Formula & Space group & System & Method & Remark & Quadrupole coupling constant of ⁶⁷Zn [MHz] & Site spin magnetisation (Voronoi-cell integration) [electrons] \\
\hline
InGaZnO4 & P2/m & F on O's site next to interstitial F, Ga and Zn ordered in rows, charge +2, spin 1, on the O site with 2 Ga and 2 Zn at a mean 1.99 Å, about C1 symmetry, nucleus: Zn with 5 O at 1.96 to 2.13 Å, 5.05 Å from the atom with the most spin & r2SCAN on HSE06 geometries & the defect's images may have set the spin's place & -10.0 & 0.013 \\
wurtzite zinc(II) oxide & - & (V(Zn)–Sn(Zn)) defect complex, charge +1, spin 1/2, about C1 symmetry, nucleus: Zn with 4 O at 1.93 to 2.01 Å, 2.01 Å from the atom with the most spin & PBEsol on HSE06 geometries & - & 8.59 & 0.017 \\